We ran DD-r2SCAN on interstitial Ir (Ir_i) in beta-Si3N4 (in its lowest form at each charge) (remark: not checked against measurements) and found that its relaxation volume ΔV_rel of the 0 charge state is 4.5 Å³. When Mn on the Al site (Mn_Al) in corundum (Al2O3) (in its lowest form at each charge) is calculated with HSE06 (remark: not checked against measurements), the relaxation volume ΔV_rel of the +1 charge state, Fermi energy at the valence band edge is 1.3 Å³ and the relaxation volume ΔV_rel of the +1 charge state, Fermi energy at the conduction band edge is 9.5 Å³. When a Co substitutional (Co_W) in W [#229] is calculated with RPBE (remark: the same calculation in PBEsol missed its lab check), the relaxation volume is -3.6 Å³, the dE_f/dε for biaxial strain in the (110) plane, tension positive is 77 meV/% and the formation energy change per unit tensile strain under [100] uniaxial stress is 29 meV/%. When Fe on the Zr site (Fe_Zr) in monoclinic ZrO2 (in its lowest form at each charge) is calculated with HSE06 (remark: the spin is unsure; not checked against measurements), the relaxation volume ΔV_rel of the 0 charge state is -3.0 Å³. When Y on Al's site in wurtzite AlN [P63mc] (in its lowest form at each charge) is calculated with HSEsol (remark: not checked against measurements), the relaxation volume ΔV_rel of the +1 charge state, Fermi energy at the valence band edge is 11.9 Å³, the relaxation volume ΔV_rel of the +1 charge state, Fermi energy at the conduction band edge is 18.7 Å³, the formation energy shift per percent of tensile biaxial (001) strain, q = +1, at EF = EV is -178 meV/%, the rate of change of the formation energy with uniaxial-stress tensile strain along [100], q = +1, Fermi energy at the valence band edge, lowest value over orientations is -68 meV/% and the upper limit over orientations of the formation energy vs. tensile strain slope, uniaxial stress along [100], charge +1, Fermi energy at the valence band edge is -53 meV/%. When a H–vacancy defect pair (H_i–v_C) in 3C-SiC (in its lowest form at each charge) is calculated with r2SCAN (remark: not checked against measurements), the relaxation volume ΔV_rel of the +1 charge state, Fermi energy at the valence band edge is 1.3 Å³, the relaxation volume ΔV_rel of the +1 charge state, Fermi energy at the conduction band edge is 0.8 Å³, the lower bound over defect orientations of the formation energy change per unit tensile biaxial strain in the (001) plane, charge +1, Fermi level at VBM is -115 meV/%, the (dE_f/dε_∥)_max over orientations, (001) biaxial strain, tension positive, q = +1, EF = E_VBM is 157 meV/%, the rate of change of the formation energy with uniaxial-stress tensile strain along [110], q = +1, Fermi energy at the valence band edge, lowest value over orientations is -61 meV/% and the upper limit over orientations of the formation energy vs. tensile strain slope, uniaxial stress along [110], charge +1, Fermi energy at the valence band edge is 113 meV/%. When a vacancy–vacancy defect pair (v_O–v_Hf) in zircon-type HfSiO4 (in its lowest form at each charge) is calculated with HSE06 (remark: not checked against measurements), the relaxation volume ΔV_rel of the -2 charge state, Fermi energy at the valence band edge is 9.8 Å³, the relaxation volume ΔV_rel of the -2 charge state, Fermi energy at the conduction band edge is 1.9 Å³, the formation energy shift per percent of tensile biaxial (001) strain, q = -2, at EF = EV is -105 meV/%, the rate of change of the formation energy with uniaxial-stress tensile strain along [100], q = -2, Fermi energy at the valence band edge, lowest value over orientations is -86 meV/% and the upper limit over orientations of the formation energy vs. tensile strain slope, uniaxial stress along [100], charge -2, Fermi energy at the valence band edge is -14 meV/%. When a missing O atom (v_O) in β-Ga2O3 [#12] (in its lowest form at each charge) is calculated with DD-r2SCAN (remark: not checked against measurements), the relaxation volume ΔV_rel of the 0 charge state is -2.6 Å³, the dE_f/dε for biaxial strain in the (001) plane, tension positive, q = 0 is 91 meV/% and the strain derivative of the defect formation energy under uniaxial tension along [100], charge state 0 is -42 meV/%. We ran HSE06 on N on the B site (N_B) in zinc-blende BN (in its lowest form at each charge) (remark: not checked against measurements) and found that its relaxation volume ΔV_rel of the 0 charge state is 1.8 Å³, its dE_f/dε for biaxial strain in the (001) plane, tension positive, q = 0 is -69 meV/%, its lowest slope of formation energy vs. tensile strain among defect orientations, uniaxial stress along [110], charge 0 is -134 meV/% and its rate of change of the formation energy with uniaxial-stress tensile strain along [110], q = 0, highest value over orientations is 64 meV/%. When an O–H defect pair (O_i–H_i) in HfZrO4 [#7] (an ordered alloy, in its lowest form at each charge) is calculated with HSE06 (remark: not checked against measurements), the relaxation volume ΔV_rel of the -1 charge state, Fermi energy at the valence band edge is 9.6 Å³, the relaxation volume ΔV_rel of the -1 charge state, Fermi energy at the conduction band edge is 7.8 Å³, the formation energy shift per percent of tensile biaxial (001) strain, q = -1, at EF = EV is -108 meV/% and the strain derivative of the defect formation energy under uniaxial tension along [100], charge state -1, Fermi level at the VBM is -31 meV/%. We ran RPBE on Ga on Al's site in L12 Al3Sc [Pm-3m] (remark: not checked against measurements) and found that its relaxation volume is -0.2 Å³, its biaxial strain coefficient of the defect formation energy ((001) plane, tensile positive), lowest value over all orientations is 1 meV/%, its maximum dE_f/dε over defect orientations for biaxial tensile strain in the (001) plane is 4 meV/%, its strain derivative of the defect formation energy for uniaxial stress along [100] (tensile strain positive), minimum over defect orientations is -1 meV/% and its rate of change of the formation energy with uniaxial-stress tensile strain along [100], highest value over orientations is 2 meV/%. When a Mg substitutional (Mg_Ta) in bcc Ta is calculated with RPBE (remark: the same calculation in PBEsol missed its lab check), the relaxation volume is 1.9 Å³, the dE_f/dε for biaxial strain in the (110) plane, tension positive is -21 meV/% and the formation energy change per unit tensile strain under [100] uniaxial stress is -5 meV/%. We ran r2SCAN on interstitial In (In_i) in zincite (ZnO) (in the lowest form on its migration path) (remark: depends on the cell's size; not checked against measurements) and found that its relaxation volume ΔV_rel of the +3 charge state, Fermi energy at the valence band edge is 26.4 Å³ and its relaxation volume ΔV_rel of the +3 charge state, Fermi energy at the conduction band edge is 31.4 Å³. When interstitial Ar in hexagonal La2O3 [P-3m1] (in the lowest form on its migration path) is calculated with r2SCAN (remark: a rival form or path lies close; not checked against measurements), the relaxation volume ΔV_rel of the 0 charge state is 13.5 Å³. When Ru on Si's site in diamond cubic Si [Fd-3m] (in its lowest form at each charge) is calculated with HSE06, the relaxation volume ΔV_rel of the 0 charge state is -3.0 Å³, the dE_f/dε for biaxial strain in the (001) plane, tension positive, q = 0 is 23 meV/% and the strain derivative of the defect formation energy under uniaxial tension along [110], charge state 0 is 11 meV/%. When a vacancy of O in monoclinic HfO2 [P21/c] (in its lowest form at each charge) is calculated with HSE06 (remark: not checked against measurements), the relaxation volume ΔV_rel of the +2 charge state, Fermi energy at the valence band edge is 0.5 Å³, the relaxation volume ΔV_rel of the +2 charge state, Fermi energy at the conduction band edge is 0.7 Å³, the formation energy shift per percent of tensile biaxial (001) strain, q = +2, at EF = EV is 42 meV/% and the strain derivative of the defect formation energy under uniaxial tension along [100], charge state +2, Fermi level at the VBM is 45 meV/%. We ran r2SCAN on O trapped at a vacancy in Ti [P63/mmc] (O next to 5 Ti) (remark: rough, from a coarse k-mesh) and found that its relaxation volume is -1.1 Å³. We ran r2SCAN on Cu on the Ti site (Cu_Ti) in rock-salt TiN [#225] (remark: not checked against measurements) and found that its relaxation volume is 0.3 Å³, its dE_f/dε for biaxial strain in the (001) plane, tension positive is -9 meV/% and its formation energy change per unit tensile strain under [100] uniaxial stress is -4 meV/%. When a missing Rh atom (v_Rh) in RhSi [#62] is calculated with r2SCAN, the defect relaxation volume (192-site supercell) is -4.4 Å³ and the shortest vacancy–Si distance is 2.32 angstrom. When Au on Nb's site in Nb [Im-3m] is calculated with r2SCAN (remark: the same calculation in PBEsol missed its lab check), the relaxation volume is -2.0 Å³, the dE_f/dε for biaxial strain in the (110) plane, tension positive is 10 meV/% and the formation energy change per unit tensile strain under [100] uniaxial stress is 7 meV/%. We ran r2SCAN on antisite–interstitial pair (Zr_Al + Al_i) in Al3Zr [#139] (lowest such form found, D023 structure) and found that its defect relaxation volume (128-site supercell) is 29.1 Å³. We ran r2SCAN on S on the Ni site (S_Ni) in B2 NiAl [#221] (remark: not checked against measurements) and found that its relaxation volume is 6.8 Å³, its dE_f/dε for biaxial strain in the (001) plane, tension positive is -54 meV/% and its formation energy change per unit tensile strain under [100] uniaxial stress is -17 meV/%. When Ga on Zr's site in rock-salt ZrN [Fm-3m] is calculated with PBEsol (remark: not checked against measurements), the relaxation volume is -2.6 Å³, the dE_f/dε for biaxial strain in the (001) plane, tension positive is 71 meV/% and the formation energy change per unit tensile strain under [100] uniaxial stress is 30 meV/%. When Hf on the Y site (Hf_Y) in cubic Y2O3 (in its lowest form at each charge) is calculated with HSE06 (remark: not checked against measurements), the relaxation volume ΔV_rel of the +1 charge state, Fermi energy at the valence band edge is -7.8 Å³, the relaxation volume ΔV_rel of the +1 charge state, Fermi energy at the conduction band edge is -3.2 Å³, the lower bound over defect orientations of the formation energy change per unit tensile biaxial strain in the (001) plane, charge +1, Fermi level at VBM is 70 meV/%, the (dE_f/dε_∥)_max over orientations, (001) biaxial strain, tension positive, q = +1, EF = E_VBM is 78 meV/%, the rate of change of the formation energy with uniaxial-stress tensile strain along [110], q = +1, Fermi energy at the valence band edge, lowest value over orientations is 13 meV/% and the upper limit over orientations of the formation energy vs. tensile strain slope, uniaxial stress along [110], charge +1, Fermi energy at the valence band edge is 44 meV/%. When Co on the vanadium site (Co_V) in VSi2 [#180] is calculated with r2SCAN, the defect relaxation volume (243-site supercell) is -3.6 Å³, the separation between the defect atom and its nearest Si neighbour is 2.48 angstrom and the Bader charge of the Co defect atom is -0.22 e. We ran RPBE on a Sn substitutional (Sn_Ag) in 3C-Ag (remark: the same calculation in PBEsol missed its lab check) and found that its relaxation volume is 5.6 Å³, its dE_f/dε for biaxial strain in the (111) plane, tension positive is -30 meV/% and its formation energy change per unit tensile strain under [100] uniaxial stress is -4 meV/%. We ran DD-r2SCAN on interstitial Ir (Ir_i) in α-quartz SiO2 [#154] (in its lowest form at each charge) (remark: not checked against measurements) and found that its relaxation volume ΔV_rel of the 0 charge state is 29.0 Å³. When interstitial Ti (Ti_i) in Al2Ti [#65] (with the a axis shorter than b) is calculated with r2SCAN, the defect relaxation volume (216-site supercell) is 28.1 Å³ and the separation between the defect atom and its nearest Al neighbour is 2.44 angstrom. We ran r2SCAN on Si on the Zr site (Si_Zr) in ZrSi2 [#63] and found that its defect relaxation volume (96-site supercell) is 1.6 Å³ and its Bader charge of the Si antisite atom is 0.05 e. We ran DD-r2SCAN on Ti on the Mg site (Ti_Mg) in MgO [#225] (in its lowest form at each charge) (remark: not checked against measurements) and found that its relaxation volume ΔV_rel of the 0 charge state is 4.2 Å³. When an Ag substitutional (Ag_C) in C [#227] (in its lowest form at each charge) is calculated with DD-r2SCAN, the relaxation volume ΔV_rel of the 0 charge state is 13.8 Å³, the dE_f/dε for biaxial strain in the (001) plane, tension positive, q = 0 is -723 meV/% and the strain derivative of the defect formation energy under uniaxial tension along [110], charge state 0 is -358 meV/%. We ran PBEsol on a Cd substitutional (Cd_Ir) in fcc Ir [#225] (remark: this method missed its lab check) and found that its relaxation volume is 3.7 Å³, its dE_f/dε for biaxial strain in the (111) plane, tension positive is -132 meV/% and its formation energy change per unit tensile strain under [100] uniaxial stress is -38 meV/%.